DFT results

SrAuBiSe3 in P2_1/m / HSE06 / computed energy band gap: 0.00 eV
FeNi2Se4 in C2/m, 120-degree spiral spin configuration / PBEsol / volume per atom: 15.6 Å³ per atom
VSiP in P4/nmm / r2SCAN / bulk modulus B: 173 GPa
Ag2HgGeS2Te2 in Aem2 / PBE0 / computed energy band gap: 1.67 eV